Calculated properties

Si: the Si(001) surface with 1 Ge and 3 O added, and 1 Si removed, structure 1dbbbe by PBEsol → energy referenced to the starting point 0.27 eV